We ran r²SCAN+rVV10 on a freestanding Hf0.5Zr0.5O2 membrane with (101) faces and 8 cation layers, derived from the polar oIII polymorph (Pca2_1) (c-axis polarization, alternating hafnium and zirconium planes, uptake of 4 H2O per face, negative face gaining 1 H⁺ from the positive face, both per 37 Å² cell) (remark: not checked against measurements) and found that its ⟨d_bond⟩ in cation layer 1 from the P+ face is 2.161 angstrom, its ⟨d_bond⟩ in cation layer 2 from the P+ face is 2.137 angstrom, its ⟨d_bond⟩ in cation layer 3 from the P+ face is 2.143 angstrom, its ⟨d_bond⟩ in cation layer 4 from the P+ face is 2.139 angstrom, its ⟨d_bond⟩ in cation layer 5 from the P+ face is 2.141 angstrom and its ⟨d_bond⟩ in cation layer 6 from the P+ face is 2.139 angstrom.
We ran r²SCAN+rVV10 on an isolated slab with 5 metal-atom layers built from bulk antipolar Pbca HfO2 in the (211) orientation (top and bottom surfaces each with 4 H2O added per 89 Å², Miller indices of the 10.0 × 5.2 × 5.0 Å cell) (remark: not checked against measurements; sensitive to the arrangement of H) and found that its average bond length in cation layer 1 from the surface with the higher vacuum level is 2.135 angstrom, its average bond length in cation layer 2 from the surface with the higher vacuum level is 2.132 angstrom, its average bond length in cation layer 3 from the surface with the higher vacuum level is 2.132 angstrom, its average bond length in cation layer 4 from the surface with the higher vacuum level is 2.132 angstrom and its average bond length in cation layer 5 from the surface with the higher vacuum level is 2.130 angstrom.
When an m-ZrO2 (001) slab in vacuum (P21/c, 6 cation layers) (4 H2O adsorbed on each surface per 27 Å² cell) is calculated with r²SCAN+rVV10 (remark: not checked against measurements), the average nearest-neighbour bond length in cation plane 1 counted inwards from the surface (mean of upper and lower faces) is 2.143 angstrom, the average nearest-neighbour bond length in cation plane 2 counted inwards from the surface (mean of upper and lower faces) is 2.142 angstrom and the average nearest-neighbour bond length in cation plane 3 counted inwards from the surface (mean of upper and lower faces) is 2.143 angstrom.